[PBEsol0] Hg2CdS2Se in C2, neutral S vacancy, 24-atom supercell: computed widest gap near the Fermi level = 2.408 eV, computed gap between filled and empty levels = 2.408 eV